First-principles data

r2SCAN+rVV10 predicts that the (001) surface plane of Pb₇Ti₁₂SnO₃₂ (Cm) has a γ_surf of 0.25 J/m². r2SCAN+rVV10 predicts that the (021) surface plane of ThSnGe (Cmcm) has a γ_surf of 1.07 J/m². r2SCAN+rVV10 predicts that the (0001) surface of InGaO2 (R-3m) (remark: may be polar) has a γ_surf of 1.91 J/m². r2SCAN meta-GGA gives the (01-1) surface of LaCuW2O8 (P-1) a γ_surf of 0.53 J/m².